Calculated properties

PBEsol on HSE06 geometries predicts that an Ir_i center in beta-Si3N4 (charge +2, spin 1/2, about Ci symmetry, nucleus: Si with 4 N at 1.71 to 1.78 Å, 2.8 Å from the atom with the most spin, mean of 2 alike) has a site spin magnetisation (Voronoi-cell integration) of 0.000 electrons.

DD-RSH-CAM predicts that a Br_O center in ferroelectric LiTaO3 (remark: an unsure finite-size correction; this method missed its lab check) has a (5+/3+) thermodynamic transition level above the valence band edge of 2.05 eV and a (5+/3+) thermodynamic transition level below the conduction band edge of 4.49 eV.

LAK on r²SCAN geometries predicts that an O atom (bonded to 1 In and 2 Ga at 1.89 to 2.10 Å) in amorphous In-Ga-O with In:Ga = 1:5 (pristine, quenched model 4) (remark: such values missed their lab check; a learned potential made the glass) has a ¹⁷O NMR quadrupolar coupling parameter C_Q of 5.68 MHz.

optB88-vdW on rev-vdW-DF2 geometries predicts that an ordered monolayer of the alcohol C8H18O (R-OH → RO* + ½ H2, R = octyl) on bare Ir(111) surface (molecules packed at 3.93 per nm², 1 to a cell) (remark: not checked against measurements; noisy by about 0.05 eV) has a substrate workfunction (WF) before SAM deposition of 5.77 eV.

ωB97X-D3(BJ) predicts that the gas-phase oxidative addition RhCp(CO) + H2S → RhHCp(SH)(CO) has an entropy of the singlet transition state relative to the separated reactants at 298 K and 1 bar of -151.6 J/(mol K) and a ΔE_ZPE (singlet TS minus separated reactants) of 7.1 kJ/mol.

LDA gives perovskite CaTiO3 with 1 Ti replaced by Zn and 2 Ca by La in a supercell of 8 formula units (lowest-energy configuration found, zero stress, space group P1, pseudocubic axes with a ≤ b ≤ c) (remark: not checked against measurements) a cell parameter a of 3.796 Å, a lattice constant b of 3.811 Å, a cell parameter along the c axis of 3.811 Å and a V/Z of 55.13 Å³.

r²SCAN+rVV10 predicts that an α-PbO2-type (TiO2)_16 cell with Ga occupying 1 and P occupying 1 of the Ti positions (most stable of the configurations tested, unstressed, P1 space group) (remark: not checked against measurements; the α-PbO2-type cell's phonons weren't tested) has an average distance from Ti to its bonded neighbors of 1.939 Å, an effective coordination number (ECN) of titanium of 5.6, an average distance from P to its bonded neighbors of 1.718 Å, an effective coordination number (ECN) of phosphorus of 5.7, an average distance from Ga to its bonded neighbors of 1.938 Å and an effective coordination number (ECN) of gallium of 5.1.

LAK ΔSCF on r²SCAN geometries gives a Ga atom (with a share of the trapped electrons; neighbours O at 1.90, 1.91 and 1.92 Å; nearest metal In at 2.63 Å; 1.53 Å from the defect) at an O vacancy with one H 2.8 Å away (charge -1; as H on metal; the missing O was bonded to 1 In, 1 Ga and 2 Zn; the metals nearest to the vacant site are Ga at 1.5 Å, In at 1.8 Å, Zn at 2.7 Å, Zn at 2.9 Å and Zn at 3.0 Å) in amorphous InGaZnO_x (In/Ga/Zn molar ratio 3/1/2) (remark: not checked against measurements; a learned potential made the glass; it may ionize in a larger cell; metals trap two of the electrons, and in HSE06 such forms are almost never as stable as charge +1; without the cell's charged background, about 0.2 eV higher per unit of positive charge) a Ga 2p chemical shift in binding energy, referenced to the average of all Ga sites in the defect-free film of -0.72 eV.

optB86b-vdW predicts that a parallel bilayer of boron phosphide sliding from Ab Bc to Ab Ca stacking (registry given bottom first, anions in caps) (remark: not checked against measurements) has an E_DW (shear wall, FK model) of 0.766 eV/nm, a tensile domain wall energy γ_DW from the Frenkel-Kontorova model of 1.268 eV/nm and a tensile domain wall width (Frenkel-Kontorova model) of 8.08 nm.

HSE06-D3//r²SCAN+rVV10 gives ZrCl4 adsorbed on a chlorinated α-Al2O3(0001) surface with 5.1 Cl per nm² in terminal sites and 5.1 OH per nm² in bridging sites (coverage 0.73 × 10¹⁴ cm⁻², molecular state) (remark: not checked against measurements) an adsorption energy, negative when adsorption is favourable of -0.55 eV.

r²SCAN on HSE06 geometries gives a Ga_C center in cubic diamond (C) (charge 0, spin 1/2, about C3v symmetry, nucleus: C with 4 C at 1.53 to 1.55 Å, 2.34 Å from the atom with the most spin, mean of 3 alike) (remark: in a test radical the isotropic part was over 25% off the all-electron value) a carbon-13 contact hyperfine coupling of 20.7 MHz and a dipolar part of the ¹³C hyperfine interaction, (A∥ − A_iso)/2 of 5.61 MHz.

r2SCAN predicts that a single S atom inserted into amorphous Ta2N (in one cell, at the highest saddle of the easiest endless path, with nearby atoms Ta 2.35, Ta 2.40, Ta 2.41, Ta 2.44, Ta 2.60, N 2.68, Ta 2.68 Å away) (remark: a learned potential made the glass) has a QTAIM charge on S of -1.35 e, a partial atomic volume Ω_S (rough estimate) of 21.8 Å³ and a displacement of the most displaced host atom (N) of 1.74 Å.

r²SCAN+rVV10 gives the reaction O(surface) + 1/2 S2(g) → S(surface) + 1/2 O2(g) on initially bare tetragonal SrTiO3(001), TiO2-ended, after replacing 14.9 O per nm² by S (1.21 nm² cell) (remark: not checked against measurements; a rebuilt layer, which a real surface needn't reach) a cumulative average reaction energy up to this coverage, starting from zero of 1.92 eV.

PBEsol on HSE06 geometries predicts that a Mo_i center in GaN (charge +1, spin 1/2, about C3v symmetry, nucleus: Mo with 6 N at 2.25 to 2.36 Å and 6 Ga at 2.30 to 2.69 Å, part of the defect and with the most spin) (remark: transition-metal guests' couplings missed their lab check; the orbital term is left out, and may be large) has an A_iso(⁹⁵Mo) of 52.0 MHz and an anisotropic ⁹⁵Mo hyperfine constant b (A∥ = a + 2b) of -23.6 MHz.

RPBE//r²SCAN+rVV10 predicts that the reaction Si2H6(g) → SiH3* + SiH3* (dissociative adsorption; SiH3 goes to the Sb atom and SiH3 to the Ga atom) at two bonded surface atoms (bare Ga and bare Sb) on clean (110) face of GaSb (1.58 nm² supercell) (remark: not checked against measurements) has an adsorption energy of the reactant before it reacts (negative values mean binding) of 0.25 eV and a reaction energy relative to the separated reactants of 0.00 eV.

r2SCAN predicts that an O atom (bonded to 1 In and 3 Zn; 2.77 Å from the defect) at interstitial H (charge -1; as H on metal; nearest metals Zn at 1.7 Å, Zn at 1.7 Å, Zn at 2.6 Å, Zn at 2.7 Å and Zn at 2.9 Å) in amorphous In-Zn-O with In:Zn = 1:2 (remark: not checked against measurements; a learned potential made the glass; usually not the lowest form at this charge; includes a lasting rearrangement of the glass; without the cell's charged background, about 0.2 eV higher per unit of positive charge; with the core hole its sign may differ) has an O 1s BE shift (initial state only) vs. mean O BE of the defect-free film of -0.11 eV and an O 1s BE shift (initial state only, same atom, defective minus pristine) of -0.19 eV.

HSE06 predicts that Fe on Si's site in 3C-SiC (F-43m) (net spin 2 μB at charge +2 and 1 μB at charge +1) (remark: the spin is unsure; such values missed their lab check) has a relaxation energy in charge state +2, from the equilibrium geometry of charge state +1 of 0.17 eV, a Huang–Rhys factor S for relaxation in charge state +2 from the geometry of charge state +1 of 2.2, a ħω_eff, charge state q = +2, along the +2/+1 configuration coordinate of 60 meV, a relaxation energy in charge state +1, from the equilibrium geometry of charge state +2 of 0.18 eV, a Huang–Rhys factor S for relaxation in charge state +1 from the geometry of charge state +2 of 2.2 and a ħω_eff, charge state q = +1, along the +2/+1 configuration coordinate of 62 meV.

HSE06-D3(BJ)//r²SCAN+rVV10 with a CCSD(T) cluster correction predicts that the reaction Si-O-H* + SiMe3(NMe2) → Si-O-SiMe3* + HNMe2 (next cycle's ligand exchange; following O-H* + SiCl4 → O-SiCl3* + HCl and then O-SiCl3* + H2O → O-SiCl2(OH)* + HCl and then O-SiCl2(OH)* + H2O → O-SiCl(OH)2* + HCl and then O-SiCl(OH)2* + H2O → O-Si(OH)3* + HCl; the grafted Si is bonded to one O of the surface) on (101)-oriented alpha-cristobalite SiO2 with a silanol number of 4.9 OH/nm2 (all single silanols) (cell area 1.63 nm²) (remark: not checked against measurements) has a ΔE_ads of the pre-reaction complex (negative when bound) of -1.00 eV, an energy of the separated products relative to the separated reactants of -1.03 eV, a reaction energy ΔE_r before product desorption, referenced to the separated reactants of -1.35 eV and a gaseous product desorption energy of 0.32 eV.

r2SCAN predicts that a suspended (110)-oriented film, 2.96 nm in thickness, of Rh (No. 225) (decomposed using atomic-sphere projections, conduction along [1-10] at 300 K, film of 22 atomic planes) (remark: magnetic here, unlike the bulk, perhaps spuriously; functionals differ widely on its moments) has a proportion of the total ballistic conductance G_bal in atomic plane 7, counting from the top of 4.7 %, a proportion of the total ballistic conductance G_bal in atomic plane 8, counting from the top of 4.4 %, a proportion of the total ballistic conductance G_bal in atomic plane 9, counting from the top of 4.5 %, a proportion of the total ballistic conductance G_bal in atomic plane 10, counting from the top of 4.7 % and a proportion of the total ballistic conductance G_bal in atomic plane 11, counting from the top of 4.5 %.

scalar-relativistic MP2 predicts that an isolated pair of neutral La and Re atoms (lowest electronic state found, head-on collision, by centre-of-mass energy) (remark: not checked against measurements; lacks spin-orbit coupling, which matters here) has a minimum approach distance at an energy of 100 eV of 1.234 Å.

ωB97M-V/SMD//B3LYP-D4 with 12 explicit outer waters gives the aqueous species TiCl(OH)(H2O)4⁺ (octahedral, S = 1/2) a total intrinsic atomic orbital (IAO) charge on the outer waters of 0.48 e.

r2SCAN gives an O vacancy near the interface of SiO2 on the polar faces of 4H-SiC (3.5 Å into the amorphous SiO2 from interface 1, the Si face, (0001), of 4H-SiC against SiO2, total charge 0, reaction: Si-Si + a free H atom → Si• + H-Si, or a bridge of H) (remark: one path at one site in one model; the start is hardly a minimum; the reactants have a lower arrangement; not checked against measurements) a forward activation energy of 0.01 eV.

r²SCAN on HSE06 geometries predicts that F_O–F_O in HfZrO4 (No. 7) (polar orthorhombic phase, Hf and Zr in alternate (001) planes, charge +1, spin 1/2, on the O site with 1 Hf and 2 Zr at a mean 2.11 Å and the O site with 2 Hf and 1 Zr at a mean 2.11 Å, about C1 symmetry, nucleus: Zr with 5 O at 2.13 to 2.22 Å and 2 F at 2.18 to 2.33 Å, with the most spin) (remark: hardly checked against measurements for such a metal; this charge is never the stable one; much of the isotropic part may be the PAW potential's error; the isotropic part is numerically unsure by about 3 MHz; the orbital term is left out, and may be large; the isotropic part lacks core polarization; in a test radical the isotropic part was over 25% off the all-electron value) has an isotropic hyperfine parameter a for zirconium-91 of 78.7 MHz.

HSE06 on r²SCAN geometries gives an O atom (bonded to 2 Ga and 2 Zn; 3.36 Å from the defect) at an O vacancy (charge +2; the missing O was bonded to 1 Ga and 3 Zn; nearest metals Zn at 2.0 Å, Zn at 2.0 Å, Ga at 2.2 Å, Zn at 2.8 Å and Ga at 3.0 Å) in amorphous InGaZnO_x (In/Ga/Zn molar ratio 1/3/6) (remark: such values missed their lab check; a learned potential made the glass; includes a lasting rearrangement of the glass) a ¹⁷O NMR quadrupolar coupling parameter C_Q of -2.84 MHz.